First-principles data

LDA run on ordered In0.5Al0.5As(11-20) surface (No. 156), slab thickness = 8.3 Å finished: ionization energy = 5.39 eV
HSE06 run on SrHN(110) surface (No. 107), slab thickness = 13.2 Å finished: theoretical band gap = 1.87 eV
r²SCAN run on CuSn2 (No. 225) (remark: doubtful) finished: density of states within about 0.2 eV of the Fermi level = 0.473 states/eV per atom, mean Fermi velocity = 11.12 10⁵ m/s
HSE06 run on CaPt4Au8 (No. 12), neutral Au vacancy (next to 5 Au, 1 Ca and 4 Pt), supercell size: 26 atoms finished: density of states within about 0.4 eV of the Fermi level = 0.339 states/eV per atom
HSE06 run on FeCo2Pt5Ni2 (P4/mmm), (110) surface, 5.7 Å film finished: theoretical band gap = 0.00 eV
BEEF-vdW run on ScIr2Co (C2/m) finished: volume = 14.6 Å³/atom
LDA run on ZnCu3S4 (P-43m) finished: volume = 17.2 Å³/atom
HSE06 run on MgVO3 (No. 63), Sb substitutional on Mg, with 25% antimony (remark: doubtful) finished: theoretical widest gap near the Fermi level = 2.901 eV
SevenNet-l3i5 (machine-learned potential) run on FeZn2Al6 (No. 157), Cd substitutional on Zn, 1 out of 12 finished: substitution energy = 0.51 eV
r2SCAN+D3(BJ)+SOC run on Ca2MgPd3Sb4 (No. 115), neutral native Sb interstitial, 30-atom simulation cell, with respect to the elemental phases (remark: doubtful: it includes the strain energy of another functional's geometry) finished: formation energy = 1.48 eV
GGA-PBEsol run on TaV5W6(001) surface (No. 71), slab thickness = 19.6 Å finished: work function = 4.86 eV
r2SCAN+rVV10 run on CoTeI (No. 12), free-standing 2D crystal, layer count 3 finished: mean distance to the nearest neighbour = 2.554 Å, height between the outermost atoms = 15.65 Å, mean spacing of the layers = 6.313 Å